- HfO2 [Pca21, #29], La substituting for Hf (La(Hf)), net spin 3 μB at charge +2 and 2 μB at charge +1: DFT-HSE06 (remark: the same atoms are lower as another defect; the spin is unsure; such energies were too low in their lab check) vertical emission energy for radiative electron capture at charge state +2 4.21 eV, vertical absorption energy for exciting a valence band electron to the defect at charge +2 1.88 eV